Calculated properties

formula, functional, remark, result
ML germanium selenide/cobalt(0001), r2SCAN+rVV10 with HSE06 band edges, "the sheet didn't stay whole; this method failed a lab check: a barrier's change between two contacts, against spectra", electron barrier 0.972 eV; hole barrier 0.898 eV
fcc aluminum(111)/trigonal GST(0001) contact, r2SCAN+rVV10 with HSE06 band edges, this method failed a lab check: a barrier's change between two metals on one substrate, electron barrier 0.00136 eV; hole barrier 0.331 eV
ML zirconium nitride chloride/palladium(100), r2SCAN+rVV10 with HSE06 band edges, "this method failed a lab check: a barrier's change between two contacts, against spectra", electron barrier 0.154 eV; hole barrier 2.73 eV
monolayer MoSe2 on NiTe2, r2SCAN+rVV10 with HSE06 band edges, "this method failed a lab check: a barrier's change between two contacts, against spectra", electron barrier 0.807 eV; hole barrier 0.998 eV
platinum(001)/magnesium orthosilicate (100) (olivine structure) interface, r2SCAN+rVV10 with HSE06 band edges, -, electron barrier 4.18 eV
cubic V3Ge(100)/tetragonal BaZrN2(001) contact, r2SCAN+rVV10 with HSE06 band edges, this method failed a lab check: a barrier's change between two metals on one substrate, electron barrier 0.0702 eV; hole barrier 1.91 eV
orthorhombic ruthenium diboride (100)/cubic carbon(111) contact, r2SCAN+rVV10 with HSE06 band edges, this method failed a lab check: a barrier's change between two metals on one substrate, electron barrier 4.54 eV; hole barrier 0.770 eV
monolayer PdSe2 on NbC(100), r2SCAN+rVV10 with HSE06 band edges, "the sheet didn't stay whole; this method failed a lab check: a barrier's change between two contacts, against spectra", electron barrier 0.759 eV; hole barrier 1.49 eV
ML tin selenide/bismuth(0001), r2SCAN+rVV10 with HSE06 band edges, "this method failed a lab check: a barrier's change between two contacts, against spectra", electron barrier 0.798 eV; hole barrier 0.747 eV
cubic titanium nitride (100)/orthorhombic PtGeSe(010) contact, r2SCAN+rVV10 with HSE06 band edges, this method failed a lab check: a barrier's change between two metals on one substrate, electron barrier 0.256 eV; hole barrier 0.641 eV
hexagonal tantalum disulfide (0001)/cubic barium stannate (100) contact, r2SCAN+rVV10 with HSE06 band edges, this method failed a lab check: a barrier's change between two metals on one substrate, electron barrier 1.67 eV; hole barrier 0.919 eV
hexagonal titanium(0001)/cuprite cuprous oxide (111) contact, r2SCAN+rVV10 with HSE06 band edges, this method failed a lab check: a barrier's change between two metals on one substrate, electron barrier 0.663 eV; hole barrier 1.29 eV
"Pnma NiSi(001) on R-3m Ba2PCl(10-14), fit 2", r2SCAN+rVV10 with HSE06 band edges, this method failed a lab check: a barrier's change between two metals on one substrate, electron barrier 0.682 eV; hole barrier 1.13 eV
ZrSi on AlAs(110), r2SCAN with HSE06 band edges, this method failed a lab check: a barrier's change between two contacts on one III–V crystal; this method failed a lab check: a barrier's change between two nitrides or other such compounds on Si or Ge, electron barrier 1.05 eV; hole barrier 0.946 eV
cubic TaIr3(111)/hexagonal scandium oxysulfide (0001) contact, r2SCAN+rVV10 with HSE06 band edges, this method failed a lab check: a barrier's change between two metals on one substrate, electron barrier 1.21 eV; hole barrier 2.03 eV
ML tin selenide/titanium nitride (110), r2SCAN+rVV10 with HSE06 band edges, "the sheet didn't stay whole; this method failed a lab check: a barrier's change between two contacts, against spectra", electron barrier 0.714 eV; hole barrier 0.832 eV
fcc silver(111)/layered lithium niobite (0001) contact, r2SCAN+rVV10 with HSE06 band edges, this method failed a lab check: a barrier's change between two metals on one substrate, electron barrier 2.17 eV; hole barrier 0.186 eV
monolayer HfSe2 on RuAl(110), r2SCAN+rVV10 with HSE06 band edges, "this method failed a lab check: a barrier's change between two contacts, against spectra", electron barrier 0.290 eV; hole barrier 0.846 eV
hexagonal cadmium(0001)/rock-salt magnesium oxide (100) contact, r2SCAN+rVV10 with HSE06 band edges, this method failed a lab check: a barrier's change between two metals on one substrate, electron barrier 3.51 eV; hole barrier 3.18 eV
nickel monoaluminide (110)/lanthanum aluminate (11−20) (rhombohedral perovskite structure) interface, r2SCAN+rVV10 with HSE06 band edges, -, electron barrier 1.45 eV
orthorhombic nickel monosilicide (001)/rhombohedral gallium oxide (01-12) contact, r2SCAN+rVV10 with HSE06 band edges, this method failed a lab check: a barrier's change between two metals on one substrate, electron barrier 0.896 eV; hole barrier 3.74 eV
"fcc aluminum(110)/hexagonal silicon nitride (10-10) contact, fit 2", r2SCAN+rVV10 with HSE06 band edges, this method failed a lab check: a barrier's change between two metals on one substrate, electron barrier 2.73 eV; hole barrier 3.06 eV
hexagonal beryllium(0001)/orthorhombic bismuth indate (110) contact, r2SCAN+rVV10 with HSE06 band edges, this method failed a lab check: a barrier's change between two metals on one substrate, electron barrier 1.73 eV; hole barrier 2.11 eV
"fcc silver(111)/β-FeSi2(110) contact, fit 2", r2SCAN+rVV10 with HSE06 band edges, this method failed a lab check: a barrier's change between two metals on one substrate, electron barrier 1.13 eV; hole barrier 0.491 eV
amorphous Al0.9Mg0.1O1.45 on GaN, r2SCAN with hybrid band edges, a learned potential made the glass; this method failed a lab check: barrier for electrons, electron barrier 2.35 eV
tetragonal TiAlN2(001) [rock salt (100)]/orthorhombic silver thiophosphate (100) contact, r2SCAN+rVV10 with HSE06 band edges, this method failed a lab check: a barrier's change between two metals on one substrate, electron barrier 0.523 eV; hole barrier 1.77 eV
monoclinic niobium diarsenide (10-1)/hexagonal BaAgP(10-10) contact, r2SCAN+rVV10 with HSE06 band edges, this method failed a lab check: a barrier's change between two metals on one substrate, electron barrier 0.759 eV; hole barrier -0.0242 eV
hexagonal YCu5(0001)/rhombohedral yttrium iodide (0001) contact, r2SCAN+rVV10 with HSE06 band edges, this method failed a lab check: a barrier's change between two metals on one substrate, electron barrier 0.522 eV; hole barrier 2.86 eV
rhombohedral HgIn(10-14)/cubic SiC2N4(111) contact, r2SCAN+rVV10 with HSE06 band edges, this method failed a lab check: a barrier's change between two metals on one substrate, electron barrier 2.88 eV; hole barrier 2.68 eV
cubic TiIr3(111)/tetragonal cadmium diarsenide (100) contact, r2SCAN+rVV10 with HSE06 band edges, this method failed a lab check: a barrier's change between two metals on one substrate, electron barrier 0.0442 eV; hole barrier 0.865 eV
PdIn–beryllium telluride (110) interface, r2SCAN with HSE06 band edges, this method failed a lab check: a barrier's change between two contacts on one III–V crystal; this method failed a lab check: a barrier's change between two nitrides or other such compounds on Si or Ge, electron barrier 1.94 eV; hole barrier 0.464 eV
monoclinic molybdenum dioxide (10-1)/tetragonal AlInP2(100) [zincblende (110)] contact, r2SCAN+rVV10 with HSE06 band edges, this method failed a lab check: a barrier's change between two metals on one substrate, electron barrier 1.28 eV; hole barrier 0.902 eV